[DFT-r2SCAN] manganese nickel arsenide (MnNi7As2) (I4/mmm, tetragonal): strain at the best simple match to Si(111) = 6.2 %